Within Boltzmann equation in r2SCAN+U, with Mg's mass set to 40.1, Mo2MgO4 (Fd-3m, cubic) (temperature: 300, mass of: Mg, mass: 40.1) (remark: without scattering by spins) is found to have a b-axis lattice thermal conductivity κl at T = 300 K from Boltzmann transport theory in r2SCAN+U, with one element assigned a different mass of 31.47 W/mK and a c-axis lattice thermal conductivity at 300 K from the Boltzmann transport equation in r2SCAN+U with the atomic mass of one element modified of 31.47 W/mK.
Within r2SCAN+rVV10, Sn4KS8 (C2/m, monoclinic) is found to have a density of 3.48 g/cm³, an energy relative to the most stable decomposition products of 27 meV/atom, a cohesive energy of the solid of 3.67 eV/atom and a total DOS at the Fermi energy of 0.23 per eV per atom.
ZrP2 (Pnma, orthorhombic) was studied in DFT-r2SCAN, where its E_f equals -1.1 eV/atom.
Within DFT-r2SCAN, HfAsTe (Immm, orthorhombic) is found to have an E_f of -0.9 eV/atom.
Within r2SCAN+rVV10, the SrAs2S4 (011) surface (P1, triclinic) is found to have a specific surface energy of 0.3 J m-2.
pyrite-type MgTe2 (Pa-3, cubic) was studied in r2SCAN0, where its theoretical bandgap energy equals 2.8 eV.
ZnCdMg30O32 (P4/mmm, tetragonal) was studied in DFT-HSE06, where its net magnetization equals 0.0 μB/atom.
Within r2SCAN+rVV10, In2Cu2TeS3 (C2, monoclinic) is found to have a mean atomic volume of 23 Å3/atom.